DFT results

PdSiF6 (R-3m) by PET-MAD-S 1.6 (machine-learned potential) (remark: without LO-TO splitting) → highest phonon wavenumber at q = 0 (without LO–TO splitting) 756 cm^-1
B2 PdCu (No. 221) by WC → electronic density of states near the Fermi level (within about 0.2 eV) 0.965 states/eV per atom, average electron speed at the Fermi level 3.178 10⁵ m/s